Crystal  Case  Method  Remark  Electronic reaction energy [eV]  Reaction free energy with each gas at 1 bar (200 °C) [eV]  Reaction free energy with each gas at 1 bar (300 °C) [eV]  Reaction free energy with each gas at 1 bar (400 °C) [eV]
reaction Co(acac)3(g) + 2 SiH3N(CH3)2(g) → CoSi2(s) + 9/5 CH2CCCCH2(g) + 2 CH3NCH2(g) + 6 CO(g) + 109/10 H2(g)  acac: acetylacetonate  r2SCAN+rVV10//rev-vdW-DF2  this method missed its lab check, putting depositions too far uphill  20.62  6.02  3.51  0.99
reaction Cu(hfac)2(g) + 2 Al(CH3)3(g) + 21/2 H2(g) → CuAl(s) + Al(hfac)(CH3)2(g) + CH3CCH(g) + C2H4(g) + 4 CH4(g) + 2 H2O(g) + 6 HF(g)  hfac: hexafluoroacetylacetonate  optB88-vdW//rev-vdW-DF2  this method missed its lab check, putting depositions too far uphill  -8.29  -8.54  -8.90  -9.22
reaction Ti(CH3)Cl3(g) + 2/3 Si3H8(g) → TiSi2(s) + 2/3 H2(g) + CH4(g) + 3 HCl(g)  -  RPBE//rev-vdW-DF2  this method missed its lab check, putting depositions too far uphill  1.12  -0.29  -0.58  -0.87
reaction Co(CH2CHCH2)(CO)3(g) + 6 H2O(g) → Co(s) + 3 CO2(g) + 3 CO(g) + 17/2 H2(g)  -  rev-vdW-DF2  this method missed its lab check, putting depositions too far uphill  5.16  -0.65  -1.51  -2.40
reaction Cu(dmap)2(g) + 2 Al(C2H5)3(g) → Cu(s) + 2 Al(C2H5)2(dmap)(g) + 2 C2H4(g) + H2(g)  dmap: 1-dimethylamino-2-propoxide  r2SCAN+rVV10//rev-vdW-DF2  this method missed its lab check, putting depositions too far uphill  -2.90  -4.08  -4.28  -4.48
reaction WH2Cp2(g) + 20 N2O(g) → W(s) + 10 CO2(g) + 6 H2(g) + 20 N2(g)  -  r2SCAN+rVV10//rev-vdW-DF2  this method missed its lab check, putting depositions too far uphill  -48.31  -60.15  -62.25  -64.40
reaction Ir(hfac)(CO)2(g) + 1/2 Si2H6(g) → Ir(s) + SiH3OC(CF3)(CHC(CF3)(O))(g) + 2 CO(g)  hfac: hexafluoroacetylacetonate  rev-vdW-DF2  this method missed its lab check, putting depositions too far uphill  0.80  -0.40  -0.64  -0.87
the reaction Cu(hfac)2(g) + 4 [AlH(CH3)2]2(g) → CuAl2(s) + 2 AlH2(hfac)(g) + 4 Al(CH3)3(g) + 4 CH4(g)  hfac: hexafluoroacetylacetonate  optB88-vdW//rev-vdW-DF2  this method missed its lab check, putting depositions too far uphill  -3.13  -6.39  -7.06  -7.72
the reaction 1/2 ZrSi2(s) + SiH2I2(g) → 2 Si(s) + 1/2 ZrI4(g) + H2(g)  -  optB88-vdW//rev-vdW-DF2  this method missed its lab check, putting depositions too far uphill  -0.63  -0.84  -0.87  -0.92
reaction PtF6(g) + 6 CH3CH2I(g) + 3 H2(g) → Pt(s) + 6 C2H4(g) + 6 HF(g) + 6 HI(g)  -  rev-vdW-DF2  this method missed its lab check, putting depositions too far uphill  -1.83  -7.91  -9.05  -10.18
reaction 3 MoO2Br2(g) + 7 SiCl4(g) + 11 H2(g) → Mo3Si(s) + 6 SiBrCl3(g) + 10 HCl(g) + 6 H2O(g)  -  r2SCAN+rVV10//rev-vdW-DF2  this method missed its lab check, putting depositions too far uphill  3.50  3.02  2.68  2.36
reaction Ni(iPr-dad)2(g) + 2 SiH3CH3(g) → NiSi2(s) + 2 iPr-dad(g) + C2H2(g) + 5 H2(g)  iPr-dad: 1,4-diisopropyl-1,4-diazabutadiene  RPBE//rev-vdW-DF2  this method missed its lab check, putting depositions too far uphill  2.63  -1.16  -1.82  -2.49
Mo(s) formation from Mo(C6H6)2(g) and 12 O2(g) with 12 CO2(g) and 6 H2(g) as by-products  -  RPBE//rev-vdW-DF2  this method missed its lab check, putting depositions too far uphill  -48.26  -51.63  -52.19  -52.78
reaction 4 Pt(s) + B2H6(g) → 2 Pt2B(s) + 3 H2(g)  -  RPBE//rev-vdW-DF2  not checked against measurements  -0.84  -2.33  -2.56  -2.81
reaction Rh(EtCp)(chd)(g) + 9/2 CH3OH(g) → Rh(s) + 13/2 C2H4(g) + 9/2 HCHO(g)  chd: 1,3-cyclohexadiene  RPBE//rev-vdW-DF2  this method missed its lab check, putting depositions too far uphill  5.18  0.03  -0.88  -1.78
reaction 13/2 ScSi(s) + ScCp3(g) → 15/2 ScH2(s) + 13/2 SiC(s) + 17/2 C(s)  -  RPBE//rev-vdW-DF2  this method missed its lab check, putting depositions too far uphill  -2.69  -1.93  -1.49  -1.05
reaction Sc(Me-amd)Cp2(g) + 3/2 SiCl4(g) → ScSi(s) + 1/2 SiCl2(g) + 7 C2H2(g) + N2(g) + 5 HCl(g)  Me-amd: N,N'-dimethylacetamidinate  RPBE//rev-vdW-DF2  this method missed its lab check, putting depositions too far uphill  20.75  11.32  9.62  7.91
reaction Ni(tmeda)Cl2(g) + chd(g) → Ni(s) + tmeda(g) + C6H6(g) + 2 HCl(g)  chd: 1,3-cyclohexadiene, tmeda: tetramethylethylenediamine  rev-vdW-DF2  this method missed its lab check, putting depositions too far uphill  0.46  -1.27  -1.57  -1.87
TaF5(g) + 13/4 SiH2Cl2(g) → TaSi2(s) + 5/4 SiF4(g) + 13/2 HCl(g)  -  r2SCAN+rVV10//rev-vdW-DF2  this method missed its lab check, putting depositions too far uphill  2.30  0.44  0.08  -0.30
reaction 2 MoF6(g) + 4 (CH3)2NNH2(g) → Mo2N(s) + 4 CH3NCH2(g) + 3/2 N2(g) + 12 HF(g)  -  RPBE//rev-vdW-DF2  this method missed its lab check, putting depositions too far uphill  2.68  -6.30  -7.99  -9.68
reaction Ru(dmpd)2(g) + H2(g) → Ru(s) + 2 Hdmpd(g)  Hdmpd: 2,4-dimethyl-1,3-pentadiene, dmpd: 2,4-dimethylpentadienyl  RPBE//rev-vdW-DF2  this method missed its lab check, putting depositions too far uphill  -1.73  -2.14  -2.27  -2.38
reaction 1.362 W(s) + CH3OH(g) → 0.02128 W17O47(s) + WC(s) + 2 H2(g)  -  RPBE//rev-vdW-DF2  not checked against measurements  -0.60  -1.29  -1.35  -1.41
the reaction 5 MoOCl4(g) + 3 SiCl4(g) + 21 H2(g) → Mo5Si3(s) + 32 HCl(g) + 5 H2O(g)  -  r2SCAN+rVV10//rev-vdW-DF2  this method missed its lab check, putting depositions too far uphill  9.57  3.98  2.62  1.30
reaction Ta(N(CH3)2)5(g) + 6 NH3(g) → TaN(s) + 10 HCN(g) + 19 H2(g)  -  RPBE//rev-vdW-DF2  this method missed its lab check, putting depositions too far uphill  19.41  0.81  -2.14  -5.13
reaction Ti(N(CH3)2)3Cp(g) + (CH3)3CNH2(g) → TiN(s) + CpH(g) + CH3C(CH2)CH3(g) + 3 CH3NCH2(g) + 5/2 H2(g)  -  optB88-vdW//rev-vdW-DF2  this method missed its lab check, putting depositions too far uphill  3.65  -1.05  -1.85  -2.65
reaction 5 Ti(CH3)2Cp2(g) + 13 SiH4(g) → Ti5Si3(s) + 10 cyclo[CH(SiH3)CHCHCHCH](g) + 5 C2H4(g) + 16 H2(g)  -  optB88-vdW//rev-vdW-DF2  this method missed its lab check, putting depositions too far uphill  8.54  -1.30  -3.08  -4.89
reaction HfCpCl3(g) + 2 SiH3Cl(g) → HfSi(s) + 1/2 CpH(g) + SiCl2(g) + 5/4 C2H4(g) + 3 HCl(g)  -  RPBE//rev-vdW-DF2  this method missed its lab check, putting depositions too far uphill  4.74  2.99  2.61  2.25
reaction Ti(CH3CH(CH3)O)4(g) + 3 [Al(CH3)2Cl]2(g) → Al3Ti(s) + 3 Al(CH3)Cl2(g) + 4 CH3CHCH2(g) + 5/3 CH3CCH(g) + 4 CO(g) + 73/6 H2(g)  -  r2SCAN+rVV10//rev-vdW-DF2  this method missed its lab check, putting depositions too far uphill  25.28  8.96  6.17  3.38
reaction Ni(acac)2(g) + 1/2 Si2H6(g) → NiSi(s) + 2 Hacac(g) + 1/2 H2(g)  Hacac: acetylacetone (enol), acac: acetylacetonate  optB88-vdW//rev-vdW-DF2  this method missed its lab check, putting depositions too far uphill  -1.43  -2.09  -2.23  -2.38
reaction of Al(C2H5)3(g) with 12 Ti(CH3)Cl3(g) to give Ti3Al(s), 9 TiCl4(g), 9 C2H2(g) and 33/2 H2(g)  -  r2SCAN+rVV10//rev-vdW-DF2  this method missed its lab check, putting depositions too far uphill  30.52  15.52  13.07  10.58
the reaction Ir(hfac)(CO)2(g) → Ir(s) + 15/4 C(s) + 5/4 CF4(g) + 2 CO2(g) + HF(g)  hfac: hexafluoroacetylacetonate  optB88-vdW//rev-vdW-DF2  this method missed its lab check, putting depositions too far uphill  -3.18  -5.28  -5.68  -6.08